DFT (r2SCAN) predicts that Pca2₁ Hf0.5Zr0.5O2 with 6.25% Tb on cation sites, compensated by vacancies on 1.56% of O sites (stress-free, one Hf15Zr15Tb2O63 SQS, monodomain, 1 = long axis, 3 = polarization direction with fluorite as the nonpolar reference) (remark: not checked against measurements) has an elastic stiffness constant C44 of 85 GPa, an elastic stiffness constant C55 of 76 GPa and an elastic stiffness constant C66 of 113 GPa.
r2SCAN on HSE06 geometries gives the complex formed by La substituting for Al and C substituting for O in alpha-alumina in R-3c (charge +1, spin 1/2, about C1 symmetry, nucleus: O with 4 Al at 1.83 to 1.97 Å, 2.6 Å from the atom with the most spin) (remark: this charge is never the stable one; in a test radical the isotropic part was over 25% off the all-electron value) a ¹⁷O A_iso of -26.7 MHz and an anisotropic ¹⁷O hyperfine coupling constant b (A∥ = a + 2b) of -7.46 MHz.